{"compound": "Rh", "space_group": "Fm-3m", "system": "solute Mn on the (111) surface, unreconstructed, with the B step (close-packed, with a triangular microfacet), on the vicinal (332) surface with terraces 12.3 Å wide, one Mn per 8.0 Å of step, with Mn as an adatom on the terrace, in an fcc hollow", "method": "GGA-PBEsol", "height above the unrelaxed terrace [Å]": 1.85, "shortest Mn-Rh distance [Å]": 2.46}
{"compound": "cubic Al", "space_group": "Fm-3m", "system": "Si impurity on the (111) surface, Si substituting for a mid-terrace surface Al atom on unreconstructed vicinal (332), close-packed B-type steps (triangular microfacet), terrace width 13.1 Å, one Si per 8.5 Å of step", "method": "GGA-PBEsol", "height above the unrelaxed terrace [Å]": -0.15, "shortest Si-Al distance [Å]": 2.71}
{"compound": "Cu", "space_group": "Fm-3m", "system": "adsorbed atomic B on the (100) surface, unreconstructed, with the step along [011], on the vicinal (9 -1 1) surface with terraces 11.4 Å wide, one B per 7.6 Å of step, with B in the terrace's middle, bonded to 4 Cu of the terrace and 1 Cu beneath the surface", "method": "GGA-PBEsol", "height above the unrelaxed terrace [Å]": 0.49, "shortest B-Cu distance [Å]": 1.94}
{"compound": "cubic AlRu", "space_group": "Pm-3m", "system": "atomic F adsorbate on the (110)-oriented surface, (5 4 -1) vicinal slab (unreconstructed, steps ∥ [1-11], terrace width 10.9 Å), mid-terrace F, one F per 10.3 Å step length, bonds: 2×Al (terrace), 1×Ru (terrace)", "method": "GGA-PBEsol", "height above the unrelaxed terrace [Å]": 1.36, "shortest F-Al distance [Å]": 1.98}
{"compound": "cubic Ir", "space_group": "Fm-3m", "system": "atomic Cl adsorbate on the (111)-oriented surface, fcc-hollow adsorption of Cl midway between close-packed steps (type B, triangular microfacet), 3-fold coordinated by terrace Ir, Cl–Cl spacing 8.1 Å in the step direction, unreconstructed vicinal (332) with 12.5 Å terraces", "method": "GGA-PBEsol", "height above the unrelaxed terrace [Å]": 1.81, "shortest Cl-Ir distance [Å]": 2.45}